Simulation summary

Calculations on Co6RhRu3 (space group P3m1, No. 156) (uniaxial [1-100] strain of +4.5%) with r2SCAN (remark: doubtful) yield an E(ε) − E(0) of 20.96 meV atom⁻¹ and an applied uniaxial stress (σ > 0 for tension) of 11.96 GPa. With HSE06, we obtain for Cu2AgNi (space group P2/m, No. 10) a theoretical energy gap of 0.00 eV. With PBEsol+D3(BJ), we obtain for Cs2Hg2Br2I3Cl (space group Pm) (+1.6% uniaxial strain along [001]) (remark: doubtful: the cell may not be fully relaxed) a theoretical energy gap of 2.17 eV. With B3LYP, we obtain for ScSb3Se4Te2 (space group Cm, No. 8) a theoretical minimum direct band gap of 1.263 eV. Calculations on 1T-MoS2 (space group P-3m1, No. 164) (at p = 4 GPa) with GFN1-xTB (tight binding) (remark: doubtful: it relaxed to a cell whose proportions differ from the given one's by over 8%) yield a N(E) within ~0.2 eV of EF of 0.581 states/eV per atom and a mean magnitude of the group velocity on the Fermi surface of 3.255 10⁵ m/s. Calculations on VCs3O4 (space group Imm2, No. 44) (cell parameters taken from Cs3TaO4) with PBEsol (remark: doubtful) yield a hole effective mass mh* harmonically averaged over directions of 4.090 mₑ. With r2SCAN, we obtain for TaRb3Te4 (space group I-43m, No. 217) a ΔHf of -0.97 eV/atom. Calculations on FeHg (space group P4/mmm, No. 123) (cell parameters taken from PtFe) with LAK yield a N(E) within ~0.4 eV of EF of 0.882 states/eV per atom and a highest spin magnetic moment among all atomic sites of 2.911 μ_B. With r2SCAN, we obtain for Ag3Pd5 (space group Cm) a crystal density of 11.29 g/cm^3, an average nearest-neighbor distance ⟨dNN⟩ of 2.785 Å, a unit cell dimension a of 19.07 Å, a unit-cell edge length b of 2.790 Å, a unit-cell parameter c of 4.887 Å and a conventional unit-cell parameter β of 104.6 degrees. Calculations on Ga2Al4Sb5P (space group P3m1) with PBEsol yield a ΔHf of -0.13 eV/atom. With r2SCAN+D3(BJ), we obtain for Ga2Mg2S2Se3 (space group P-3m1, No. 164) a ΔHf of -1.17 eV/atom. Calculations on ZrTiN2 (space group C2/m) with RPA@r2SCAN yield a configurational energy (C2 ordering taken as zero) of -2.651 meV atom⁻¹.